First-principles data

Au2CuGa (Amm2, No. 38) | r2SCAN | electric field gradient V_zz at Cu -1.06 ×10²¹ V/m² | copper electric field gradient (EFG) asymmetry parameter 0.66 | absolute value of eQV_zz/h at the copper nucleus 5.63 MHz | highest Cu NQR frequency 3.01 MHz | electric field gradient V_zz at Ga -3.55 ×10²¹ V/m² | gallium electric field gradient (EFG) asymmetry parameter 0.89
Cs6Au3I2Br (C2/m, No. 12) | r2SCAN+rVV10 | electric field gradient V_zz at I 1.00 ×10²¹ V/m² | iodine electric field gradient (EFG) asymmetry parameter 0.01 | absolute value of eQV_zz/h at the iodine nucleus 16.7 MHz | highest I NQR frequency 5.00 MHz | electric field gradient V_zz at Br 1.12 ×10²¹ V/m² | bromine electric field gradient (EFG) asymmetry parameter 0.08
NaCrSnS4 (Pm) | r2SCAN | electric field gradient V_zz at Na -0.54 ×10²¹ V/m² | sodium electric field gradient (EFG) asymmetry parameter 0.42 | absolute value of eQV_zz/h at the sodium nucleus 1.35 MHz | highest Na NQR frequency 0.693 MHz | electric field gradient V_zz at Cr -0.79 ×10²¹ V/m² | chromium electric field gradient (EFG) asymmetry parameter 0.71
MgAl2Si2 (P-3m1, No. 164) | r2SCAN | electric field gradient V_zz at Mg 0.11 ×10²¹ V/m² | magnesium electric field gradient (EFG) asymmetry parameter 0.00 | absolute value of eQV_zz/h at the magnesium nucleus 0.530 MHz | highest Mg NQR frequency 0.159 MHz | electric field gradient V_zz at Al 0.59 ×10²¹ V/m² | aluminum electric field gradient (EFG) asymmetry parameter 0.00
LaYPt10 (Pmmm, No. 47) | r2SCAN | electric field gradient V_zz at La 14.3 ×10²¹ V/m² | lanthanum electric field gradient (EFG) asymmetry parameter 0.01 | absolute value of eQV_zz/h at the lanthanum nucleus 71.1 MHz | highest La NQR frequency 15.2 MHz | electric field gradient V_zz at Y 10.3 ×10²¹ V/m² | yttrium electric field gradient (EFG) asymmetry parameter 0.03
Nb2Co3Ni3 (Pmmm) | r2SCAN | electric field gradient V_zz at Nb 0.34 ×10²¹ V/m² | niobium electric field gradient (EFG) asymmetry parameter 0.89 | absolute value of eQV_zz/h at the niobium nucleus 2.67 MHz | highest Nb NQR frequency 0.414 MHz
ScAgIn (P-6m2, No. 187) | r2SCAN | electric field gradient V_zz at In 14.7 ×10²¹ V/m² | indium electric field gradient (EFG) asymmetry parameter 0.00 | absolute value of eQV_zz/h at the indium nucleus 275 MHz | highest In NQR frequency 45.8 MHz
Tl2Ca3Cl8 (C2/m) | r2SCAN+rVV10 | electric field gradient V_zz at Tl -4.45 ×10²¹ V/m² | thallium electric field gradient (EFG) asymmetry parameter 0.07
UMoB4 (Pbam) | r2SCAN | electric field gradient V_zz at Mo 2.43 ×10²¹ V/m² | molybdenum electric field gradient (EFG) asymmetry parameter 0.88 | absolute value of eQV_zz/h at the molybdenum nucleus 1.30 MHz | highest Mo NQR frequency 0.349 MHz
YNi2P2 (P4/nmm, No. 129) | r2SCAN | electric field gradient V_zz at Y 0.11 ×10²¹ V/m² | yttrium electric field gradient (EFG) asymmetry parameter 0.00
K3PuV2O8 (C2/m, No. 12) | r2SCAN+U | electric field gradient V_zz at V -0.81 ×10²¹ V/m² | vanadium electric field gradient (EFG) asymmetry parameter 0.40 | absolute value of eQV_zz/h at the vanadium nucleus 1.02 MHz | highest V NQR frequency 0.215 MHz
Sr4N2IF (R-3m) | r2SCAN | electric field gradient V_zz at N 1.17 ×10²¹ V/m² | nitrogen electric field gradient (EFG) asymmetry parameter 0.00 | absolute value of eQV_zz/h at the nitrogen nucleus 0.576 MHz | highest N NQR frequency 0.432 MHz | electric field gradient V_zz at I 22.2 ×10²¹ V/m² | iodine electric field gradient (EFG) asymmetry parameter 0.00
C12H7Br2N (P21, No. 4) | r2SCAN+rVV10 | electric field gradient V_zz at N -7.84 ×10²¹ V/m² | nitrogen electric field gradient (EFG) asymmetry parameter 0.11 | absolute value of eQV_zz/h at the nitrogen nucleus 3.88 MHz | highest N NQR frequency 3.01 MHz
Cs2TlYBr6 (P21/c) | r2SCAN+rVV10 | electric field gradient V_zz at Cs -2.55 ×10²¹ V/m² | cesium electric field gradient (EFG) asymmetry parameter 0.77 | absolute value of eQV_zz/h at the cesium nucleus 0.212 MHz | highest Cs NQR frequency 0.042 MHz | electric field gradient V_zz at Tl 2.82 ×10²¹ V/m² | thallium electric field gradient (EFG) asymmetry parameter 0.78
ScRhPt6 (P4/mmm, No. 123) | r2SCAN | electric field gradient V_zz at Sc -0.65 ×10²¹ V/m² | scandium electric field gradient (EFG) asymmetry parameter 0.00 | absolute value of eQV_zz/h at the scandium nucleus 3.44 MHz | highest Sc NQR frequency 0.737 MHz | electric field gradient V_zz at Rh 2.23 ×10²¹ V/m² | rhodium electric field gradient (EFG) asymmetry parameter 0.00
CaMg2Ga4 (C2/c, No. 15) | r2SCAN | electric field gradient V_zz at Ca -0.60 ×10²¹ V/m² | calcium electric field gradient (EFG) asymmetry parameter 0.81 | absolute value of eQV_zz/h at the calcium nucleus 0.593 MHz | highest Ca NQR frequency 0.118 MHz | electric field gradient V_zz at Mg 1.39 ×10²¹ V/m² | magnesium electric field gradient (EFG) asymmetry parameter 0.16
CeEuCo4Si4 (P4/mmm, No. 123) | r2SCAN | electric field gradient V_zz at Eu -7.95 ×10²¹ V/m² | europium electric field gradient (EFG) asymmetry parameter 0.00 | absolute value of eQV_zz/h at the europium nucleus 174 MHz | highest Eu NQR frequency 52.1 MHz | electric field gradient V_zz at Co -1.98 ×10²¹ V/m² | cobalt electric field gradient (EFG) asymmetry parameter 0.22
Sc2Mn12GaGe11 (P-6m2) | r2SCAN | electric field gradient V_zz at Sc -0.78 ×10²¹ V/m² | scandium electric field gradient (EFG) asymmetry parameter 0.00 | absolute value of eQV_zz/h at the scandium nucleus 4.17 MHz | highest Sc NQR frequency 0.893 MHz | electric field gradient V_zz at Ga -15.7 ×10²¹ V/m² | gallium electric field gradient (EFG) asymmetry parameter 0.00
Mn4Co5Zn (P4/mmm, No. 123) | r2SCAN | electric field gradient V_zz at Zn -1.50 ×10²¹ V/m² | zinc electric field gradient (EFG) asymmetry parameter 0.00 | absolute value of eQV_zz/h at the zinc nucleus 4.42 MHz | highest Zn NQR frequency 1.33 MHz
Zr6RuTe2 (P-62m, No. 189) | r2SCAN | electric field gradient V_zz at Ru 18.4 ×10²¹ V/m² | ruthenium electric field gradient (EFG) asymmetry parameter 0.00 | absolute value of eQV_zz/h at the ruthenium nucleus 204 MHz | highest Ru NQR frequency 61.3 MHz | electric field gradient V_zz at Te -8.85 ×10²¹ V/m² | tellurium electric field gradient (EFG) asymmetry parameter 0.00
FePtSnO6 (P42nm) | r2SCAN+U | electric field gradient V_zz at Fe 3.60 ×10²¹ V/m² | iron electric field gradient (EFG) asymmetry parameter 0.43 | electric field gradient V_zz at Sn 7.54 ×10²¹ V/m² | tin electric field gradient (EFG) asymmetry parameter 0.08
Sc6PN2S3 (C2/m, No. 12) | r2SCAN | electric field gradient V_zz at P 0.49 ×10²¹ V/m² | phosphorus electric field gradient (EFG) asymmetry parameter 0.88 | electric field gradient V_zz at N -0.84 ×10²¹ V/m² | nitrogen electric field gradient (EFG) asymmetry parameter 0.47 | absolute value of eQV_zz/h at the nitrogen nucleus 0.414 MHz | highest N NQR frequency 0.359 MHz
La8SnBi5 (I-4, No. 82) | r2SCAN+rVV10 | electric field gradient V_zz at Sn 5.02 ×10²¹ V/m² | tin electric field gradient (EFG) asymmetry parameter 0.00
Au4InSb2 (P-1, No. 2) | r2SCAN | electric field gradient V_zz at In 12.4 ×10²¹ V/m² | indium electric field gradient (EFG) asymmetry parameter 0.91 | absolute value of eQV_zz/h at the indium nucleus 231 MHz | highest In NQR frequency 35.7 MHz